First-principles data

all-amorphous Al2O3-on-InGaZnO4 stack, Al atom (bonded to 5 O at 1.75 to 2.15 Å and 1 Cl at 2.26 Å; bonded to the added Cl; 2.9 Å into the amorphous Al2O3 from the interface) at an O vacancy with added Cl (charge +1; 5.2 Å into the amorphous Al2O3 from the interface) in a stack; HSE06 ΔSCF (remark: atoms' shifts narrowly missed their lab check; one small model of the interface; the frozen core made Al's shifts 12% off in test molecules); core-level Al 2p binding-energy shift (relative to the mean line inside the amorphous Al2O3 without the defect) 0.80 eV
wurtzite aluminum nitride, Sc substituting for Al (ScAl), charge 0, atom: Al with 4 N at 1.89 to 1.93 Å, 4.9 Å from the defect; HSE06 ΔSCF on r2SCAN geometries (remark: such values missed their lab check, which had only other elements); core-level Al 2p binding-energy shift (relative to the perfect crystal) 0.16 eV
all-amorphous Al2O3-on-SiO2 stack, Al atom (bonded to 1 H at 1.62 Å, 3 O at 1.77 to 2.10 Å and 1 Si at 2.43 Å; bonded to the added H; 2.1 Å into the amorphous Al2O3 from the interface) at an O vacancy with added H (charge -1; 1.2 Å into the amorphous Al2O3 from the interface) in a stack; r2SCAN ΔSCF on HSE06 geometries (remark: atoms' shifts narrowly missed their lab check; one small model of the interface; atoms move off their sites; the frozen core made Al's shifts 12% off in test molecules); core-level Al 2p binding-energy shift (relative to the mean line inside the amorphous Al2O3 without the defect) -1.76 eV
Ti3AlC(001)–amorphous HfO2–Ti3AlC(001) junction, Al atom (bonded to 7 Ti at 2.73 to 2.89 Å and 2 Hf at 2.76 to 3.02 Å; in the electrode's outer plane) in a stack; PBEsol ΔSCF on r2SCAN geometries (remark: atoms' shifts narrowly missed their lab check; one small model of the interface; the stack's own moments are left out; the frozen core made Al's shifts 12% off in test molecules); core-level Al 2p binding-energy shift (relative to the mean line inside the electrode) -0.47 eV; initial-state part of the Al 2p shift (relative to the mean line inside the electrode) -0.42 eV; final-state (screening) part of the Al 2p shift (relative to the mean line inside the electrode) -0.05 eV
all-amorphous ZrO2-on-Al2O3 stack, Al atom (bonded to 5 O at 1.76 to 1.90 Å; 4.4 Å from the defect's centre; 0.3 Å into the amorphous Al2O3 from the interface) at interstitial H (charge +1; 1.6 Å into the amorphous Al2O3 from the interface) in a stack; r2SCAN ΔSCF on HSE06 geometries (remark: atoms' shifts narrowly missed their lab check; one small model of the interface; the frozen core made Al's shifts 12% off in test molecules); core-level Al 2p binding-energy shift (relative to the same atom without the defect) 0.25 eV
a-Al2O3/ZnO(11-20), Al atom (bonded to 5 O at 1.80 to 2.03 Å; 1.0 Å into the amorphous Al2O3 from the interface) in a stack; HSE06 ΔSCF (remark: atoms' shifts narrowly missed their lab check; one small model of the interface; the frozen core made Al's shifts 12% off in test molecules); core-level Al 2p binding-energy shift (relative to the mean line inside the amorphous Al2O3) -0.27 eV
amorphous Al2O3 on SnO(001), Al atom (bonded to 4 O at 1.74 to 1.81 Å; 5.7 Å into the amorphous Al2O3 from the interface) in a stack; HSE06 ΔSCF on HSE06+D3(BJ) geometries (remark: atoms' shifts narrowly missed their lab check; one small model of the interface; the frozen core made Al's shifts 12% off in test molecules); core-level Al 2p binding-energy shift (relative to the mean line inside the amorphous Al2O3) -0.02 eV
Al0.25Ga0.75N coherently grown on (0001)-oriented GaN, Al atom (bonded to 4 N at 1.90 to 1.91 Å; 3.4 Å from the defect's centre; 1.0 Å into the Al0.25Ga0.75N from the interface at the N face (000-1) of GaN) at interstitial H (charge +1; 0.2 Å into the GaN from the interface at the N face (000-1) of GaN) in a stack; PBEsol ΔSCF on HSE06 geometries (remark: atoms' shifts narrowly missed their lab check; one small model of the interface; the alloy is an ordered stand-in; the frozen core made Al's shifts 12% off in test molecules); core-level Al 2p binding-energy shift (relative to the same atom without the defect) 0.35 eV; initial-state part of the Al 2p shift (relative to the same atom without the defect) 0.35 eV; final-state (screening) part of the Al 2p shift (relative to the same atom without the defect) 0.00 eV
Al2O3 on cation-terminated In0.5Ga0.5As(001), Al atom (bonded to 4 O at 1.78 to 2.12 Å; 1.7 Å from the defect's centre; 2.0 Å into the amorphous Al2O3 from the interface) at an O vacancy (charge 0; 3.3 Å into the amorphous Al2O3 from the interface) in a stack; HSE06 ΔSCF (remark: atoms' shifts narrowly missed their lab check; one small model of the interface; the alloy is an ordered stand-in; the frozen core made Al's shifts 12% off in test molecules); core-level Al 2p binding-energy shift (relative to the mean line inside the amorphous Al2O3 without the defect) 0.09 eV
sapphire (alumina), vacancy on the O sublattice (VO), charge -2, atom: Al with 3 O at 1.97 to 2.16 Å and 2 Al at 2.48 Å, 1.1 Å from the defect; r2SCAN ΔSCF (remark: such values missed their lab check, which had only other elements); core-level Al 2p binding-energy shift (relative to the perfect crystal) -3.15 eV; initial-state part of the Al 2p shift (relative to the perfect crystal) -2.27 eV; final-state (screening) part of the Al 2p shift (relative to the perfect crystal) -0.88 eV
all-amorphous Al2O3-on-InGaZn4O7 stack, Al atom (bonded to 5 O at 1.79 to 2.07 Å; 2.0 Å from the defect's centre; 1.8 Å into the amorphous Al2O3 from the interface) at an O vacancy with added 2 H (charge +4; 0.1 Å into the amorphous InGaZn4O7 from the interface) in a stack; PBEsol ΔSCF on HSE06 geometries (remark: atoms' shifts narrowly missed their lab check; one small model of the interface; includes a wider rearrangement of the stack; the passivant doesn't stay bonded at the defect; the frozen core made Al's shifts 12% off in test molecules); core-level Al 2p binding-energy shift (relative to the same atom without the defect) 1.78 eV; initial-state part of the Al 2p shift (relative to the same atom without the defect) 1.87 eV; final-state (screening) part of the Al 2p shift (relative to the same atom without the defect) -0.09 eV
monoclinic HfO2 (P21/c), Al on Hf's site next to Al on Hf's site, charge 0, atom: Al with 6 O at 1.83 to 2.20 Å, part of the defect; r2SCAN ΔSCF (remark: such values missed their lab check, which had only other elements); core-level Al 2p binding-energy shift (relative to Al on Hf's site at charge -1) -0.44 eV; initial-state part of the Al 2p shift (relative to Al on Hf's site at charge -1) -0.50 eV; final-state (screening) part of the Al 2p shift (relative to Al on Hf's site at charge -1) 0.06 eV
all-amorphous Al2O3-on-In3GaZn2O8 stack, Al atom (bonded to 5 O at 1.81 to 1.99 Å; 4.9 Å into the amorphous Al2O3 from the interface) in a stack; r2SCAN ΔSCF on HSE06 geometries (remark: atoms' shifts narrowly missed their lab check; one small model of the interface; the frozen core made Al's shifts 12% off in test molecules); core-level Al 2p binding-energy shift (relative to the mean line inside the amorphous Al2O3) 0.36 eV
Al2O3 film on the GaN(0001) substrate, Al atom (bonded to 3 O at 1.76 to 1.80 Å and 1 N at 1.86 Å; 0.9 Å into the amorphous Al2O3 from the interface at the N face (000-1) of GaN) in a stack; HSE06 ΔSCF (remark: atoms' shifts narrowly missed their lab check; one small model of the interface; the glass has partly ordered; the frozen core made Al's shifts 12% off in test molecules); core-level Al 2p binding-energy shift (relative to the mean line inside the amorphous Al2O3) -0.22 eV
SiO2/Al0.25Ga0.75N stack with interfaces on the polar Al0.25Ga0.75N faces, Al atom (bonded to 4 N at 1.89 to 1.92 Å; 5.9 Å into the Al0.25Ga0.75N from the interface at the metal face (0001) of Al0.25Ga0.75N) in a stack; r2SCAN ΔSCF on HSE06 geometries (remark: atoms' shifts narrowly missed their lab check; one small model of the interface; the frozen core made Al's shifts 12% off in test molecules); core-level Al 2p binding-energy shift (relative to the mean line inside the Al0.25Ga0.75N) 0.02 eV
amorphous Al2O3 between W(110) electrodes with 6.2 more O per nm², Al atom (bonded to 4 O at 1.75 to 1.78 Å; 3.0 Å into the amorphous Al2O3 from the electrode's outer plane) in a stack; r2SCAN ΔSCF (remark: atoms' shifts narrowly missed their lab check; one small model of the interface; the stack has a lower, rebuilt form; the shift's zero is unsure by a few tenths of an eV; the frozen core made Al's shifts 12% off in test molecules); core-level Al 2p binding-energy shift (relative to the mean line 3 to 5.5 Å from the metal in the amorphous Al2O3) -0.05 eV
ordered Hf0.5Zr0.5O2 (Pc), Al–Al complex (AlHf–AlZr), polar orthorhombic phase, Hf and Zr in alternate (001) planes, charge -2, atom: Al with 6 O at 1.90 to 2.11 Å, part of the defect; PBEsol ΔSCF on r2SCAN geometries (remark: such values missed their lab check, which had only other elements); core-level Al 2p binding-energy shift (relative to Al on Hf's site at charge -1) -0.20 eV
all-amorphous Al2O3-on-InGa3Zn2O8 stack, Al atom (bonded to 4 O at 1.74 to 1.81 Å; 1.4 Å into the amorphous Al2O3 from the interface) in a stack; HSE06 ΔSCF (remark: atoms' shifts narrowly missed their lab check; one small model of the interface; the frozen core made Al's shifts 12% off in test molecules); core-level Al 2p binding-energy shift (relative to the mean line inside the amorphous Al2O3) -0.11 eV
amorphous Al2O3 sandwiched between TaN(001) electrodes with 4.8 additional O atoms/nm², Al atom (bonded to 4 O at 1.85 to 1.99 Å; 1.6 Å from the defect's centre; 3.1 Å into the amorphous Al2O3 from the electrode's outer plane) at an O vacancy (2.0 Å into the amorphous Al2O3 from the electrode's outer plane) in a stack; PBEsol ΔSCF on r2SCAN geometries (remark: atoms' shifts narrowly missed their lab check; one small model of the interface; the stack has a lower, rebuilt form; a lower structure may be missing; the shift's zero is unsure by a few tenths of an eV; the frozen core made Al's shifts 12% off in test molecules); core-level Al 2p binding-energy shift (relative to the mean line 3 to 5.5 Å from the metal in the amorphous Al2O3 without the defect) -1.28 eV; initial-state part of the Al 2p shift (relative to the mean line 3 to 5.5 Å from the metal in the amorphous Al2O3 without the defect) 0.16 eV; final-state (screening) part of the Al 2p shift (relative to the mean line 3 to 5.5 Å from the metal in the amorphous Al2O3 without the defect) -1.44 eV
Al2O3 on Al0.25Ga0.75N(0001), Al atom (bonded to 6 O at 1.86 to 1.98 Å; 1.7 Å into the amorphous Al2O3 from the interface at the Ga face (0001) of Al0.25Ga0.75N) in a stack; r2SCAN ΔSCF on HSE06 geometries (remark: atoms' shifts narrowly missed their lab check; one small model of the interface; the glass has partly ordered; the frozen core made Al's shifts 12% off in test molecules; includes this model's interface dipole); core-level Al 2p binding-energy shift (relative to the mean line inside the Al0.25Ga0.75N) 0.82 eV
non-crystalline Al2O3 on the (-201) plane of beta-phase Ga2O3, Al atom (bonded to 4 O at 1.75 to 1.83 Å; 4.9 Å into the amorphous Al2O3 from the interface) in a stack; r2SCAN ΔSCF on HSE06 geometries (remark: atoms' shifts narrowly missed their lab check; one small model of the interface; the glass has partly ordered; the frozen core made Al's shifts 12% off in test molecules); core-level Al 2p binding-energy shift (relative to the mean line inside the amorphous Al2O3) -0.14 eV
a-Al2O3 on monolayer WSe2, Al atom (bonded to 4 O at 1.69 to 1.87 Å; 2.0 Å into the amorphous Al2O3 from the interface) in a stack; HSE06 ΔSCF on HSE06+D3(BJ) geometries (remark: atoms' shifts narrowly missed their lab check; one small model of the interface; the frozen core made Al's shifts 12% off in test molecules); core-level Al 2p binding-energy shift (relative to the mean line inside the amorphous Al2O3) -1.23 eV
diamond cubic Si (Fd-3m), Al on Si's site next to Ge on Si's site, charge -1, atom: Al with 3 Si at 2.41 Å and 1 Ge at 2.43 Å, part of the defect; PBEsol ΔSCF on r2SCAN geometries (remark: such values missed their lab check, which had only other elements; one k-point can split like atoms by about 0.3 eV); core-level Al 2p binding-energy shift (relative to Al on Si's site at charge -1) 0.05 eV
Al2O3/Ga-terminated GaAs(001), Al atom (bonded to 4 O at 1.74 to 1.82 Å; 6.5 Å into the amorphous Al2O3 from the interface) in a stack; r2SCAN ΔSCF on HSE06 geometries (remark: atoms' shifts narrowly missed their lab check; one small model of the interface; the frozen core made Al's shifts 12% off in test molecules); core-level Al 2p binding-energy shift (relative to the mean line inside the amorphous Al2O3) -0.05 eV
Al2O3-covered 4H-SiC(0001), Al atom (bonded to 4 O at 1.80 to 2.14 Å and 1 C at 2.06 Å; 1.1 Å into the amorphous Al2O3 from the interface at the C face (000-1) of 4H-SiC) in a stack; PBEsol ΔSCF on HSE06 geometries (remark: atoms' shifts narrowly missed their lab check; one small model of the interface; the frozen core made Al's shifts 12% off in test molecules); core-level Al 2p binding-energy shift (relative to the mean line inside the amorphous Al2O3) -0.58 eV; initial-state part of the Al 2p shift (relative to the mean line inside the amorphous Al2O3) -0.05 eV; final-state (screening) part of the Al 2p shift (relative to the mean line inside the amorphous Al2O3) -0.53 eV
In2O3(001) (bixbyite, Ia-3) with an amorphous Al2O3 overlayer, Al atom (bonded to 4 O at 1.75 to 1.81 Å; 2.1 Å from the defect's centre; 2.0 Å into the amorphous Al2O3 from the interface) at an O vacancy (charge +2; 1.2 Å into the amorphous Al2O3 from the interface) in a stack; HSE06 ΔSCF (remark: atoms' shifts narrowly missed their lab check; one small model of the interface; the frozen core made Al's shifts 12% off in test molecules; not converged with the cell's size); core-level Al 2p binding-energy shift (relative to the same atom without the defect) 1.17 eV
Al2O3 on Ga-terminated GaSb(001), Al atom (bonded to 6 O at 1.86 to 2.06 Å; 5.2 Å into the amorphous Al2O3 from the interface) in a stack; HSE06 ΔSCF (remark: atoms' shifts narrowly missed their lab check; one small model of the interface; the frozen core made Al's shifts 12% off in test molecules); core-level Al 2p binding-energy shift (relative to the mean line inside the amorphous Al2O3) -0.41 eV
zincite (zinc oxide), Al–Li complex (AlZn–LiZn), charge 0, atom: Al with 4 O at 1.76 to 1.80 Å, part of the defect; HSE06 ΔSCF on r2SCAN geometries (remark: such values missed their lab check, which had only other elements); core-level Al 2p binding-energy shift (relative to Al on Zn's site at charge +1) -0.55 eV
IGZO (P2/m), Al–O complex (Al(Zn)–O(i)), Ga and Zn ordered in rows, charge +1, on the O site with 2 Ga at 1.89 to 1.90 Å and 2 Zn at 1.99 to 2.34 Å, atom: Al with 5 O at 1.81 to 1.91 Å, part of the defect; PBEsol ΔSCF on r2SCAN geometries (remark: such values missed their lab check, which had only other elements); core-level Al 2p binding-energy shift (relative to Al on Ga's site at charge 0) 0.38 eV
orthorhombic Hf0.5Zr0.5O2(100) on amorphous Al2O3, Al atom (bonded to 1 H at 1.69 Å and 4 O at 1.84 to 1.92 Å; bonded to the added H; 3.6 Å into the amorphous Al2O3 from the interface) at interstitial H (charge -1; 2.3 Å into the amorphous Al2O3 from the interface) in a stack; PBEsol ΔSCF on HSE06 geometries (remark: atoms' shifts narrowly missed their lab check; one small model of the interface; the alloy is an ordered stand-in; includes a wider rearrangement of the stack; atoms move off their sites; the frozen core made Al's shifts 12% off in test molecules); core-level Al 2p binding-energy shift (relative to the mean line inside the amorphous Al2O3 without the defect) -0.52 eV; initial-state part of the Al 2p shift (relative to the mean line inside the amorphous Al2O3 without the defect) -0.27 eV; final-state (screening) part of the Al 2p shift (relative to the mean line inside the amorphous Al2O3 without the defect) -0.25 eV
amorphous Al2O3 sandwiched between TiN(001) electrodes with 5.2 additional O atoms/nm², Al atom (bonded to 4 O at 1.75 to 1.92 Å; 2.8 Å from the defect's centre; 3.3 Å into the amorphous Al2O3 from the electrode's outer plane) at an O vacancy (1.9 Å into the amorphous Al2O3 from the electrode's outer plane) in a stack; PBEsol ΔSCF on r2SCAN geometries (remark: atoms' shifts narrowly missed their lab check; one small model of the interface; the stack has a lower, rebuilt form; the shift's zero is unsure by a few tenths of an eV; the frozen core made Al's shifts 12% off in test molecules); core-level Al 2p binding-energy shift (relative to the mean line 3 to 5.5 Å from the metal in the amorphous Al2O3 without the defect) 0.42 eV; initial-state part of the Al 2p shift (relative to the mean line 3 to 5.5 Å from the metal in the amorphous Al2O3 without the defect) 0.47 eV; final-state (screening) part of the Al 2p shift (relative to the mean line 3 to 5.5 Å from the metal in the amorphous Al2O3 without the defect) -0.05 eV
all-amorphous HfO2-on-Al2O3 stack, Al atom (bonded to 3 O at 1.83 to 1.87 Å and 1 Hf at 3.09 Å; 1.5 Å from the defect's centre; 1.1 Å into the amorphous Al2O3 from the interface) at an O vacancy (charge -2; 0.5 Å into the amorphous Al2O3 from the interface) in a stack; HSE06 ΔSCF (remark: atoms' shifts narrowly missed their lab check; one small model of the interface; the frozen core made Al's shifts 12% off in test molecules); core-level Al 2p binding-energy shift (relative to the mean line inside the amorphous Al2O3 without the defect) -1.59 eV